Within rVV10, a sheet of VSe2 (Cmce) (1 layer) is found to have a magnetic moment of 0.33 μB per atom.
A sheet of MnGeCl4 (C2/m) (2 layers) was studied in rVV10, where its magnetic moment equals 0.83 μB per atom.